DFT results

Formula & Space group & System & Method & Result & observed \\
\hline
monoclinic Sr$_2$InTaO$_6$ & P2$_1$/c & - & r²SCAN & density 7.01 g/cm³; energy above competing phases -42 meV/atom; cohesive energy 6.08 eV/atom & - \\
Tl2BiO(BO3) & P-1 & - & r²SCAN & density 7.70 g/cm³; energy above competing phases 37 meV/atom; cohesive energy 4.50 eV/atom & - \\
RbK₃AcBi₃S₈ & R32 & treated as non-magnetic & r2SCAN+rVV10 & density 4.80 g/cm³; cohesive energy 3.73 eV/atom & - \\
triclinic BaMg$_3$GeN$_4$ & P-1 & - & r²SCAN & density 4.60 g/cm³; energy above competing phases -51 meV/atom; cohesive energy 4.23 eV/atom & - \\
Th2Ir2O7 & Fd-3m & - & r²SCAN & density 11.06 g/cm³; cohesive energy 6.57 eV/atom & - \\
orthorhombic CsNi$_{12}$Be$_8$CdAs$_4$ & Pmmm & - & r²SCAN & density 6.43 g/cm³; energy above competing phases 68 meV/atom; cohesive energy 4.19 eV/atom; states at Fermi level 0.43 per eV per atom & - \\
tetragonal Sr$_4$As$_2$O & I4/mmm & - & r²SCAN & density 4.46 g/cm³; energy above competing phases -41 meV/atom; cohesive energy 4.10 eV/atom & - \\
LiNO₃ & R3̄ & - & r2SCAN+rVV10 & density 2.13 g/cm³; energy above competing phases 92 meV/atom; cohesive energy 3.99 eV/atom & LiNO3 (R-3c): density = 2.38 g/cm³ (298 K) \\
rhombohedral AgS & R-3m & - & r2SCAN+rVV10 & density 5.39 g/cm³; energy above competing phases 160 meV/atom; cohesive energy 3.06 eV/atom; states at Fermi level 0.24 per eV per atom & - \\
orthorhombic CuAl$_2$SCl$_5$ & Pmna & - & r²SCAN & density 2.18 g/cm³; energy above competing phases 65 meV/atom; cohesive energy 3.70 eV/atom & - \\
monoclinic TlTaO$_4$ & P2/c & - & r²SCAN & density 9.69 g/cm³; energy above competing phases -27 meV/atom; cohesive energy 5.72 eV/atom & - \\
PtGa & P4/mmm & - & r²SCAN & density 14.81 g/cm³; cohesive energy 4.75 eV/atom; states at Fermi level 0.379 per eV per atom & - \\